First-principles data

r2SCAN + Boltzmann transport with a constant relaxation time run on kingstonite (Rh3S4) (C2/m), r2SCAN structure, axes c < a < b (remark: this method missed its lab check on Hall coefficients for a constant mean free path; the mean Hall coefficient's sign depends on the scattering that is assumed) finished: orientationally averaged weak-field ordinary Hall coefficient at 295 K = -1.74 ×10⁻¹⁰ m³/C
PBEsol + Boltzmann transport with a constant relaxation time run on hexagonal Rh2YSi (P63/mmc), geometry optimized at the r²SCAN level (remark: the same calculation in r2SCAN missed its lab check on Hall coefficients for a constant mean free path; a component's sign depends on the scattering that is assumed; so anisotropic that a polycrystal's value can lie far from the mean) finished: initial slope dρ_H/dB of the ordinary Hall resistivity for B ∥ a at 295 K (negative if electron-like) = 3.67 ×10⁻¹⁰ m³/C, weak-field ordinary Hall constant at 295 K for a c-axis field (positive if hole-like) = 9.43 ×10⁻¹⁰ m³/C, orientationally averaged weak-field ordinary Hall coefficient at 295 K = 5.59 ×10⁻¹⁰ m³/C
PBEsol + Boltzmann transport with a constant relaxation time run on tetragonal hafnium silicon telluride (P4/nmm), geometry optimized at the r²SCAN level (remark: the same calculation in r2SCAN missed its lab check on Hall coefficients for a constant mean free path; without dispersion, so weakly bound layers or chains may lie too far apart; so anisotropic that a polycrystal's value can lie far from the mean) finished: initial slope dρ_H/dB of the ordinary Hall resistivity for B ∥ a at 295 K (negative if electron-like) = -3.22 ×10⁻¹⁰ m³/C, weak-field ordinary Hall constant at 295 K for a c-axis field (positive if hole-like) = 1.68 ×10⁻¹⁰ m³/C, orientationally averaged weak-field ordinary Hall coefficient at 295 K = -1.59 ×10⁻¹⁰ m³/C
PBEsol + Boltzmann transport with a constant mean free path run on δ-zirconium dihydride, geometry optimized at the r²SCAN level (remark: the same calculation in r2SCAN missed its lab check; the lattice has imaginary phonons at 295 K in one or more functionals) finished: low-field ordinary Hall constant at 295 K (positive if hole-like) = -1.28 ×10⁻¹⁰ m³/C
LAK + Boltzmann transport with a constant relaxation time run on orthorhombic Nb4B3C2 (Cmcm), r²SCAN geometry, c < a < b setting (remark: the same calculation in r2SCAN missed its lab check on Hall coefficients for a constant mean free path; so anisotropic that a polycrystal's value can lie far from the mean) finished: initial slope dρ_H/dB of the ordinary Hall resistivity for B ∥ a at 295 K (negative if electron-like) = -2.76 ×10⁻¹⁰ m³/C, 295 K ordinary Hall coeff. (low field, B along b, − for electrons, + for holes) = -5.97 ×10⁻¹⁰ m³/C, weak-field ordinary Hall constant at 295 K for a c-axis field (positive if hole-like) = -2.52 ×10⁻¹⁰ m³/C, orientationally averaged weak-field ordinary Hall coefficient at 295 K = -3.75 ×10⁻¹⁰ m³/C
r2SCAN + SOC + Boltzmann transport with a constant mean free path run on ZrTi2H4 (Fd-3m), r2SCAN structure (remark: the same calculation in r2SCAN missed its lab check; its Fermi surface is small, so slight doping could change this greatly) finished: low-field ordinary Hall constant at 295 K (positive if hole-like) = 96.2 ×10⁻¹⁰ m³/C
RPBE + Boltzmann transport with electron-phonon scattering run on cubic In2RuLi (Fm-3m) (remark: the same calculation in r2SCAN missed its lab check on Hall coefficients for a constant mean free path) finished: low-field ordinary Hall constant at 295 K (positive if hole-like) = 0.462 ×10⁻¹⁰ m³/C, phonon-limited Hall mobility μH at 295 K = 3.9 cm²/(V s)
HSE06 + Boltzmann transport with a constant mean free path run on orthorhombic Ga2Mg (Pbam), r²SCAN geometry, c < a < b setting (remark: the same calculation in r2SCAN missed its lab check; so anisotropic that a polycrystal's value can lie far from the mean) finished: initial slope dρ_H/dB of the ordinary Hall resistivity for B ∥ a at 295 K (negative if electron-like) = 0.460 ×10⁻¹⁰ m³/C, 295 K ordinary Hall coeff. (low field, B along b, − for electrons, + for holes) = -1.34 ×10⁻¹⁰ m³/C, weak-field ordinary Hall constant at 295 K for a c-axis field (positive if hole-like) = 8.36 ×10⁻¹⁰ m³/C, orientationally averaged weak-field ordinary Hall coefficient at 295 K = 2.50 ×10⁻¹⁰ m³/C
LAK + Boltzmann transport with a constant relaxation time run on CaPd2As2 (I4/mmm), r2SCAN structure (remark: the same calculation in r2SCAN missed its lab check on Hall coefficients for a constant mean free path) finished: initial slope dρ_H/dB of the ordinary Hall resistivity for B ∥ a at 295 K (negative if electron-like) = -0.586 ×10⁻¹⁰ m³/C, weak-field ordinary Hall constant at 295 K for a c-axis field (positive if hole-like) = -0.182 ×10⁻¹⁰ m³/C, orientationally averaged weak-field ordinary Hall coefficient at 295 K = -0.451 ×10⁻¹⁰ m³/C
r2SCAN + Boltzmann transport with electron-phonon scattering run on rhombohedral dicalcium nitride (R-3m) (remark: this method missed its lab check on Hall coefficients for a constant mean free path; without dispersion, so weakly bound layers or chains may lie too far apart; so anisotropic that a polycrystal's value can lie far from the mean) finished: initial slope dρ_H/dB of the ordinary Hall resistivity for B ∥ a at 295 K (negative if electron-like) = -11.3 ×10⁻¹⁰ m³/C, weak-field ordinary Hall constant at 295 K for a c-axis field (positive if hole-like) = -4.68 ×10⁻¹⁰ m³/C, orientationally averaged weak-field ordinary Hall coefficient at 295 K = -9.07 ×10⁻¹⁰ m³/C
LAK + Boltzmann transport with a constant relaxation time run on Li4RhH5 (I4/mmm), r2SCAN structure (remark: the same calculation in r2SCAN missed its lab check on Hall coefficients for a constant mean free path) finished: initial slope dρ_H/dB of the ordinary Hall resistivity for B ∥ a at 295 K (negative if electron-like) = -0.499 ×10⁻¹⁰ m³/C, weak-field ordinary Hall constant at 295 K for a c-axis field (positive if hole-like) = -5.24 ×10⁻¹⁰ m³/C, orientationally averaged weak-field ordinary Hall coefficient at 295 K = -2.08 ×10⁻¹⁰ m³/C
LAK + Boltzmann transport with a constant relaxation time run on tetragonal Ta3B2 (P4/mbm), geometry optimized at the r²SCAN level (remark: the same calculation in r2SCAN missed its lab check on Hall coefficients for a constant mean free path) finished: initial slope dρ_H/dB of the ordinary Hall resistivity for B ∥ a at 295 K (negative if electron-like) = 1.59 ×10⁻¹⁰ m³/C, weak-field ordinary Hall constant at 295 K for a c-axis field (positive if hole-like) = 5.17 ×10⁻¹⁰ m³/C, orientationally averaged weak-field ordinary Hall coefficient at 295 K = 2.78 ×10⁻¹⁰ m³/C
r2SCAN + Boltzmann transport with a constant relaxation time run on tetragonal Pt8Ti (I4/mmm), geometry optimized at the r²SCAN level (remark: this method missed its lab check on Hall coefficients for a constant mean free path; the mean Hall coefficient's sign depends on the scattering that is assumed) finished: initial slope dρ_H/dB of the ordinary Hall resistivity for B ∥ a at 295 K (negative if electron-like) = -1.17 ×10⁻¹⁰ m³/C, weak-field ordinary Hall constant at 295 K for a c-axis field (positive if hole-like) = -1.10 ×10⁻¹⁰ m³/C, orientationally averaged weak-field ordinary Hall coefficient at 295 K = -1.15 ×10⁻¹⁰ m³/C
HSE06 + Boltzmann transport with a constant mean free path run on cubic CdAg2Mg (Fm-3m), geometry optimized at the r²SCAN level (remark: the same calculation in r2SCAN missed its lab check) finished: low-field ordinary Hall constant at 295 K (positive if hole-like) = 0.600 ×10⁻¹⁰ m³/C
HSE06 + Boltzmann transport with a constant relaxation time run on hexagonal SnIrZr (P-62m), geometry optimized at the r²SCAN level (remark: the same calculation in r2SCAN missed its lab check on Hall coefficients for a constant mean free path; so anisotropic that a polycrystal's value can lie far from the mean; numerically unsure, as it hardly conducts in one direction) finished: initial slope dρ_H/dB of the ordinary Hall resistivity for B ∥ a at 295 K (negative if electron-like) = 11.6 ×10⁻¹⁰ m³/C, weak-field ordinary Hall constant at 295 K for a c-axis field (positive if hole-like) = 68.1 ×10⁻¹⁰ m³/C, orientationally averaged weak-field ordinary Hall coefficient at 295 K = 30.5 ×10⁻¹⁰ m³/C
PBEsol + Boltzmann transport with a constant mean free path run on tetragonal In5RhLa (P4/mmm), geometry optimized at the r²SCAN level (remark: the same calculation in r2SCAN missed its lab check) finished: initial slope dρ_H/dB of the ordinary Hall resistivity for B ∥ a at 295 K (negative if electron-like) = 1.04 ×10⁻¹⁰ m³/C, weak-field ordinary Hall constant at 295 K for a c-axis field (positive if hole-like) = -4.64 ×10⁻¹⁰ m³/C, orientationally averaged weak-field ordinary Hall coefficient at 295 K = -0.851 ×10⁻¹⁰ m³/C
LAK + Boltzmann transport with a constant mean free path run on hexagonal Ti5Ge3 (P63/mcm), geometry optimized at the r²SCAN level (remark: the same calculation in r2SCAN missed its lab check; a component's sign depends on the scattering that is assumed) finished: initial slope dρ_H/dB of the ordinary Hall resistivity for B ∥ a at 295 K (negative if electron-like) = 0.018 ×10⁻¹⁰ m³/C, weak-field ordinary Hall constant at 295 K for a c-axis field (positive if hole-like) = 1.94 ×10⁻¹⁰ m³/C, orientationally averaged weak-field ordinary Hall coefficient at 295 K = 0.657 ×10⁻¹⁰ m³/C
LAK + Boltzmann transport with a constant relaxation time run on tetragonal CdCu2Ca5 (I4/mcm), geometry optimized at the r²SCAN level (remark: the same calculation in r2SCAN missed its lab check on Hall coefficients for a constant mean free path; a component's sign depends on the scattering that is assumed) finished: initial slope dρ_H/dB of the ordinary Hall resistivity for B ∥ a at 295 K (negative if electron-like) = -4.83 ×10⁻¹⁰ m³/C, weak-field ordinary Hall constant at 295 K for a c-axis field (positive if hole-like) = -3.19 ×10⁻¹⁰ m³/C, orientationally averaged weak-field ordinary Hall coefficient at 295 K = -4.29 ×10⁻¹⁰ m³/C
HSE06 + Boltzmann transport with a constant mean free path run on monoclinic Rh2BaSi2 (P21/c), crystal structure from r²SCAN, cell edges b, c, a in order of increasing length (remark: the same calculation in r2SCAN missed its lab check; the mean Hall coefficient's sign depends on the scattering that is assumed; so anisotropic that a polycrystal's value can lie far from the mean) finished: orientationally averaged weak-field ordinary Hall coefficient at 295 K = 0.692 ×10⁻¹⁰ m³/C
PBEsol + Boltzmann transport with a constant relaxation time run on trigonal NbHg3F6 (P-31m), geometry optimized at the r²SCAN level (remark: the same calculation in r2SCAN missed its lab check on Hall coefficients for a constant mean free path; without dispersion, so weakly bound layers or chains may lie too far apart; the mean Hall coefficient's sign depends on the scattering that is assumed; may not be converged; so anisotropic that a polycrystal's value can lie far from the mean; numerically unsure, as it hardly conducts in one direction) finished: initial slope dρ_H/dB of the ordinary Hall resistivity for B ∥ a at 295 K (negative if electron-like) = 2.10 ×10⁻¹⁰ m³/C, weak-field ordinary Hall constant at 295 K for a c-axis field (positive if hole-like) = -2.13 ×10⁻¹⁰ m³/C, orientationally averaged weak-field ordinary Hall coefficient at 295 K = 0.688 ×10⁻¹⁰ m³/C
LAK + Boltzmann transport with a constant relaxation time run on trigonal Cu2HfP2 (P-3m1), geometry optimized at the r²SCAN level (remark: the same calculation in r2SCAN missed its lab check on Hall coefficients for a constant mean free path; the mean Hall coefficient's sign depends on the scattering that is assumed) finished: initial slope dρ_H/dB of the ordinary Hall resistivity for B ∥ a at 295 K (negative if electron-like) = -4.57 ×10⁻¹⁰ m³/C, weak-field ordinary Hall constant at 295 K for a c-axis field (positive if hole-like) = 30.3 ×10⁻¹⁰ m³/C, orientationally averaged weak-field ordinary Hall coefficient at 295 K = 7.05 ×10⁻¹⁰ m³/C
r2SCAN + Boltzmann transport with a constant relaxation time run on orthorhombic In2PdLa (Cmcm), r2SCAN-optimized geometry with lattice parameters a < c < b (remark: this method missed its lab check on Hall coefficients for a constant mean free path; a component's sign depends on the scattering that is assumed) finished: initial slope dρ_H/dB of the ordinary Hall resistivity for B ∥ a at 295 K (negative if electron-like) = 1.26 ×10⁻¹⁰ m³/C, 295 K ordinary Hall coeff. (low field, B along b, − for electrons, + for holes) = -2.20 ×10⁻¹⁰ m³/C, weak-field ordinary Hall constant at 295 K for a c-axis field (positive if hole-like) = 3.88 ×10⁻¹⁰ m³/C, orientationally averaged weak-field ordinary Hall coefficient at 295 K = 0.978 ×10⁻¹⁰ m³/C
r2SCAN + SOC + Boltzmann transport with a constant mean free path run on orthorhombic RhNbSi (Pnma), r2SCAN-relaxed structure, b < a < c (remark: the same calculation in r2SCAN missed its lab check; the mean Hall coefficient's sign depends on the scattering that is assumed) finished: initial slope dρ_H/dB of the ordinary Hall resistivity for B ∥ a at 295 K (negative if electron-like) = 7.19 ×10⁻¹⁰ m³/C, 295 K ordinary Hall coeff. (low field, B along b, − for electrons, + for holes) = 9.59 ×10⁻¹⁰ m³/C, weak-field ordinary Hall constant at 295 K for a c-axis field (positive if hole-like) = -6.57 ×10⁻¹⁰ m³/C, orientationally averaged weak-field ordinary Hall coefficient at 295 K = 3.40 ×10⁻¹⁰ m³/C
LAK + Boltzmann transport with a constant relaxation time run on cubic InCu4Mg (F-43m), geometry optimized at the r²SCAN level (remark: the same calculation in r2SCAN missed its lab check on Hall coefficients for a constant mean free path; the mean Hall coefficient's sign depends on the scattering that is assumed) finished: low-field ordinary Hall constant at 295 K (positive if hole-like) = -0.307 ×10⁻¹⁰ m³/C